First-principles data

La1 O6 Rh3 (C2/m) / r2SCAN meta-GGA / bulk modulus B_0: 140 GPa
Pt5 Te8 (P-3m1) / r²SCAN+rVV10 / bulk modulus B_0: 62 GPa
Fe1 Ge6 W2 (Immm) / r2SCAN meta-GGA / bulk modulus B_0: 154 GPa
ordered GaSb0.5P0.5 (Pna21) / r²SCAN+rVV10 / bulk modulus B_0: 71 GPa
C1 Hf1 Ti2 (Cmmm) / r2SCAN meta-GGA / bulk modulus B_0: 140 GPa
Al1 Pd2 Te1 (P4/nmm) / r2SCAN meta-GGA / bulk modulus B_0: 42 GPa
As2 Sn2 Sr1 (R-3m) / r2SCAN meta-GGA / bulk modulus B_0: 44 GPa
S3 Tl4 (Pnma) / r2SCAN meta-GGA / bulk modulus B_0: 18 GPa
Ga1 Ir3 Mo3 (P63/m) / r²SCAN+rVV10 / bulk modulus B_0: 299 GPa
Li2Ni2Ga3 (R-3m) / r2SCAN meta-GGA / bulk modulus B_0: 66 GPa
Re5B6 (P63/mmc) / DFT (PBEsol) / bulk modulus B_0: 366 GPa
Li12Fe16SiO32 (P-43m) / r²SCAN+U / bulk modulus B_0: 129 GPa
Fe3 Mn1 Pt5 (Cm) / r2SCAN meta-GGA / bulk modulus B_0: 207 GPa
O3 Ti7 (P63) / DFT (PBEsol) / bulk modulus B_0: 184 GPa
lithium permanganate (Cmcm) / r2SCAN meta-GGA / bulk modulus B_0: 32 GPa
Al1 Gd1 Ge15 O48 Ti15 (R3) / r²SCAN+U+rVV10 / bulk modulus B_0: 56 GPa